Computed values

Within r²SCAN with spin–orbit coupling, C11H16N2O2S in P-1 is found to have a valence spin splitting of 0.00 meV, a valence spin splitting coefficient α of 0.00 eV Å, a conduction spin splitting of 0.00 meV and a conduction spin splitting coefficient α of 0.00 eV Å.
Ba1 P3 Pa1 Zn1 in P2_1/m was studied in r²SCAN with spin–orbit coupling, where its valence spin splitting equals 0.00 meV, its valence spin splitting coefficient α equals 0.00 eV Å, its conduction spin splitting equals 0.00 meV and its conduction spin splitting coefficient α equals 0.00 eV Å.
In1 La1 Mo2 O8 in P-3m1 was studied in r²SCAN with spin–orbit coupling, where its valence spin splitting equals 0.00 meV, its valence spin splitting coefficient α equals 0.00 eV Å, its conduction spin splitting equals 0.00 meV and its conduction spin splitting coefficient α equals 0.00 eV Å.
Within r²SCAN with spin–orbit coupling, H6 K4 Ru1 in R-3c is found to have a valence spin splitting of 0.00 meV, a valence spin splitting coefficient α of 0.00 eV Å, a conduction spin splitting of 0.00 meV and a conduction spin splitting coefficient α of 0.00 eV Å.